Computed values

Ba2In (space group Pnma, No. 62) | DFT (r2SCAN) | average vacancy-set energy 0.78 eV
LaIn4 (space group Imma, No. 74) | DFT (r2SCAN) | average vacancy-set energy 0.67 eV
Ti2AlSi3 (space group Amm2, No. 38) | DFT (r2SCAN) | average vacancy-set energy 1.80 eV
ZrAu2 (space group I4/mmm, No. 139) | DFT (r2SCAN) | average vacancy-set energy 1.03 eV
Fe3Ni13 (space group P4/mmm) | DFT (r2SCAN) | average vacancy-set energy 1.37 eV
SmErPt (space group Pnma, No. 62) | DFT (r2SCAN) | average vacancy-set energy 1.70 eV
MnFe14Co (space group Cmmm) | DFT (r2SCAN) | average vacancy-set energy 1.91 eV
LiYZn17 (space group R3m, No. 160) | DFT (r2SCAN) | average vacancy-set energy 0.68 eV
Na2Rh12Si7 (space group P-6) | DFT (r2SCAN) | average vacancy-set energy 1.37 eV
Y6FeBi2 (space group P-62m, No. 189) | DFT (r2SCAN) | average vacancy-set energy 1.37 eV
LuTaGe (space group P4/nmm) | DFT (r2SCAN) | average vacancy-set energy 2.59 eV
PrNiGe (space group Pnma, No. 62) | DFT (r2SCAN) | average vacancy-set energy 1.44 eV
LaIrIn2 (space group Cmcm) | DFT (r2SCAN) | average vacancy-set energy 1.24 eV
U3Fe4Ge4 (space group Immm, No. 71) | DFT (r2SCAN) | average vacancy-set energy 1.63 eV
Cu3Au-type MnPt3 | DFT (r2SCAN) | average vacancy-set energy 1.57 eV
ZrCuSn (space group Pnma, No. 62) | r2SCAN+rVV10 | average vacancy-set energy 1.18 eV
NiRhAl2 (space group P4/mmm) | DFT (r2SCAN) | average vacancy-set energy 1.16 eV
MgZnGa (space group C2/m, No. 12) | DFT (r2SCAN) | average vacancy-set energy 0.38 eV
Y2NiAlGe5 (space group Amm2, No. 38) | DFT (r2SCAN) | average vacancy-set energy 1.28 eV
Ca3Pd2Bi3 (space group Cmcm, No. 63) | r2SCAN+rVV10 | average vacancy-set energy 1.00 eV
Cu3Ga (space group Pmmn, No. 59) | DFT (r2SCAN) | average vacancy-set energy 0.86 eV
ordered TiGe0.25Si1.75 (space group I2_12_12_1, No. 24) | DFT (r2SCAN) | average vacancy-set energy 2.31 eV
MnCoSn4 (space group I422) | DFT (r2SCAN) | average vacancy-set energy 0.83 eV
L21 ScNi2Ga | DFT (r2SCAN) | average vacancy-set energy 0.00 eV
Rh5Ge3 (space group Pbam) | DFT (r2SCAN) | average vacancy-set energy 0.80 eV
CoNi2AlSi5 (space group C2/c, No. 15) | DFT (r2SCAN) | average vacancy-set energy 1.88 eV
Co2Al3 (space group I4/mmm, No. 139) | DFT (r2SCAN) | average vacancy-set energy 1.25 eV
UMn4Al8 (space group I4/mmm, No. 139) | DFT (r2SCAN) | average vacancy-set energy 1.92 eV
Li2BaBi2 (space group P4/nmm) | DFT (r2SCAN) | average vacancy-set energy 0.90 eV
B2 ZrCo | DFT (r2SCAN) | average vacancy-set energy 1.99 eV
Cu6Al5 (space group Cm, No. 8) | DFT (r2SCAN) | average vacancy-set energy 0.16 eV
YSi2 (space group P6/mmm) | DFT (r2SCAN) | average vacancy-set energy 0.05 eV